With HSE06 on r2SCAN geometries, we obtain for a Zn atom (with a share of the trapped electrons; neighbours O at 1.89 and 1.95 Å; nearest metal Zn at 2.56 Å; 1.77 Å from the defect) at an O vacancy holding one H (charge -1; as H on metal; the missing O was bonded to 1 In and 2 Zn; nearest metals In at 1.7 Å, Zn at 1.8 Å, Zn at 1.9 Å, Zn at 2.5 Å and Zn at 3.2 Å) in low-density amorphous structure of InGaZnO4 at 5.24 grams per cubic centimetre (remark: such values missed their lab check; a learned potential made the glass; metals trap two of the electrons, and in HSE06 such forms are almost never as stable as charge +1) a ⁶⁷Zn quadrupole coupling constant (C_Q) of 47.5 MHz and an asymmetry parameter η of the electric field gradient tensor of 0.36.